Q: What does r2SCAN give for Sr10Mg5W3Mo2O30 [I4/m]?
A: The m_e* (DOS) is 1.7 m_0, the N_c at 300 K is 5.7e+19 cm⁻³, the E_CB2 − E_CB1 is 0.08 eV, the effective hole mass is 2.6 m_0, the m*_DOS,h is 8.3 m_0 and the N_v at 300 K is 6e+20 cm⁻³.